Calculated properties

Calculations on CuDyEuS3 (Pnma, #62) with r2SCAN+rVV10 (remark: 4f moments left out; the magnetic order is undecided) yield a largest atom-resolved magnetic moment of 6.81 μ_B, a saturation magnetic polarisation Js of 0.00 T and a magnetic energy difference ΔE = E_other − EFM (lowest-energy other order) of -1 meV per magnetic atom.